compound, space group, method, result
NiScAs, P6₃mc, r2SCAN meta-GGA, calculated direct gap E_g^dir 0.57 eV
MnPtO4, P1, r2SCAN+rVV10, V/N 10.2 Å³/atom
Au₂Cs₂Se₃, C2/c, r2SCAN+rVV10, calculated band gap 1.59 eV
CuCdO₄H₄, Pm, r2SCAN+D4, E_form -0.99 eV atom⁻¹